DFT results

Within DFT (r2SCAN), SnTaV3O12 (R3c) is found to have a minimum vanadium–oxygen bond distance d$_{min}$ of 1.68 Å, a minimum tantalum–oxygen bond distance d$_{min}$ of 1.93 Å and a minimum tin–oxygen bond distance d$_{min}$ of 2.02 Å.
Ba$_2$Pt$_6$SiAs (R$\bar{3}$m) was studied in DFT (r2SCAN), where its minimum platinum–silicon bond distance d$_{min}$ equals 2.43 Å, its minimum platinum–arsenic bond distance d$_{min}$ equals 2.46 Å and its minimum barium–platinum bond distance d$_{min}$ equals 3.27 Å.
Within r²SCAN+U+rVV10, CsTl$_2$MnBr$_6$ (P2$_1$/c) is found to have a minimum manganese–bromine bond distance d$_{min}$ of 2.50 Å, a minimum thallium–bromine bond distance d$_{min}$ of 3.10 Å and a minimum cesium–bromine bond distance d$_{min}$ of 3.48 Å.
Within DFT (r2SCAN), SrMg$_2$Pt$_2$ (I4/mmm) is found to have a shortest Pt–Pt bond length of 2.65 Å, a minimum magnesium–platinum bond distance d$_{min}$ of 2.69 Å and a minimum strontium–platinum bond distance d$_{min}$ of 3.30 Å.
Hf$_2$CBrCl (P3m1) was studied in r²SCAN+rVV10, where its minimum hafnium–carbon bond distance d$_{min}$ equals 2.28 Å, its minimum hafnium–chlorine bond distance d$_{min}$ equals 2.65 Å and its minimum hafnium–bromine bond distance d$_{min}$ equals 2.77 Å.
Within DFT (r2SCAN), LaRuIn2 (Cmcm) is found to have a minimum lanthanum–ruthenium bond distance d$_{min}$ of 2.40 Å and a minimum ruthenium–indium bond distance d$_{min}$ of 2.85 Å.
Ca5In2Sb6 (Pbam) was studied in r²SCAN+rVV10, where its minimum indium–antimony bond distance d$_{min}$ equals 2.82 Å, its shortest Sb–Sb bond length equals 2.87 Å and its minimum calcium–antimony bond distance d$_{min}$ equals 3.12 Å.
Within r²SCAN+U, Tl$_2$Co(SO$_4$)$_2$·6H$_2$O Tutton salt is found to have a minimum hydrogen–oxygen bond distance d$_{min}$ of 0.98 Å, a minimum sulfur–oxygen bond distance d$_{min}$ of 1.48 Å, a minimum cobalt–oxygen bond distance d$_{min}$ of 2.05 Å and a minimum thallium–oxygen bond distance d$_{min}$ of 2.78 Å.
Within DFT (r2SCAN), MgIrIn (Pmmm) is found to have a minimum magnesium–iridium bond distance d$_{min}$ of 2.71 Å and a minimum iridium–indium bond distance d$_{min}$ of 2.72 Å.
Within DFT (r2SCAN), TaNi$_2$B$_2$ (Cmc2$_1$) is found to have a shortest B–B bond length of 1.79 Å, a minimum nickel–boron bond distance d$_{min}$ of 2.02 Å and a minimum tantalum–boron bond distance d$_{min}$ of 2.47 Å.
Ti3Mo3B4 (Amm2) was studied in DFT (r2SCAN), where its shortest B–B bond length equals 1.82 Å, its minimum molybdenum–boron bond distance d$_{min}$ equals 2.35 Å and its minimum titanium–boron bond distance d$_{min}$ equals 2.35 Å.
Within DFT (r2SCAN), CaMgAu$_2$Ga$_2$ (P$\bar{3}$m1) is found to have a minimum gold–gallium bond distance d$_{min}$ of 2.56 Å, a minimum magnesium–gold bond distance d$_{min}$ of 2.93 Å and a minimum calcium–gallium bond distance d$_{min}$ of 3.27 Å.
Cr$_3$SBr$_4$Cl$_3$ (P3m1) was studied in r²SCAN+U+rVV10, where its minimum chromium–sulfur bond distance d$_{min}$ equals 2.36 Å, its minimum chromium–chlorine bond distance d$_{min}$ equals 2.39 Å and its minimum chromium–bromine bond distance d$_{min}$ equals 2.50 Å.
Within DFT (r2SCAN), BaPd2Zn (R-3m) is found to have a minimum palladium–zinc bond distance d$_{min}$ of 2.61 Å and a minimum barium–palladium bond distance d$_{min}$ of 3.21 Å.
CaY$_2$ScCo (P4/mmm) was studied in DFT (r2SCAN), where its minimum scandium–cobalt bond distance d$_{min}$ equals 2.46 Å, its minimum yttrium–cobalt bond distance d$_{min}$ equals 2.69 Å and its minimum calcium–yttrium bond distance d$_{min}$ equals 3.65 Å.
Within r²SCAN+rVV10, C$_6$H$_{24}$Br$_2$N$_4$O$_2$ (P2$_1$/c) is found to have a minimum hydrogen–oxygen bond distance d$_{min}$ of 0.97 Å, a minimum hydrogen–nitrogen bond distance d$_{min}$ of 1.02 Å, a minimum carbon–hydrogen bond distance d$_{min}$ of 1.09 Å and a minimum hydrogen–bromine bond distance d$_{min}$ of 2.32 Å.